Calculated properties

DFT-r2SCAN predicts that the (Y_Al + Nᵢ) complex in AlN (q = -1) (remark: such values missed their lab check) has an initial-state chemical shift of the nitrogen 1s binding energy, referenced to the perfect lattice, for the atom with the higher value of 2 distinct kinds lying 3.1 Å from the centre of the defect of -0.76 eV, a N 1s binding energy shift relative to defect-free bulk in the initial-state approximation (single atom 3.5 Å from the defect centre) of -0.87 eV, a N 1s BE shift vs. the defect-free crystal in the initial-state approximation (single atom 3.9 Å from the defect centre, 3rd highest in value of 3 environments at this distance) of -0.52 eV, an initial-state ΔE_B(N 1s) w.r.t. perfect crystal (one atom at r = 3.9 Å from defect center, 2nd highest value of 3 site types at this r) of -0.36 eV and an initial-state N 1s core-level binding-energy shift relative to the perfect crystal (single atom 3.9 Å from the defect center, highest value among 3 inequivalent sites at that distance) of 0.18 eV.